BaCu6HgIn6O14 (R-3, #148) was studied in HSE, where its magnetic moment equals 0.00 μ_B/atom.

Within r²SCAN, Hf8Ti24CuC20S16 (P-3m1, #164) is found to have a formation enthalpy of -1.27 eV atom⁻¹.

The (0001) surface of HfW2O8 (P-31c) was studied in r2SCAN+rVV10, where its E_surf equals 0.30 J/m2.

Within r2SCAN+U, CsCoGeO4 (Pna21, #33) is found to have a first-step weight loss due to O2 release of 1.7 %.

Within r²SCAN, Ag2TeO4 (Pbcn) is found to have a magnetic moment of 0.00 μ_B/atom.

Within r²SCAN, a (001)-oriented surface of Ta-W-Zn compound Ta2W3Zn (P4/nmm, #129) is found to have an E_surf of 0.84 J/m2.

Li2NpGe2 (lithium neptunium germanide) (I4/mmm, #139) was studied in r²SCAN, where its formation enthalpy equals -0.51 eV atom⁻¹.

Within r2SCAN+rVV10, a (111)-oriented surface of ScRu2Sb (scandium ruthenium antimonide) (Fm-3m, #225) is found to have an E_surf of 2.61 J/m2.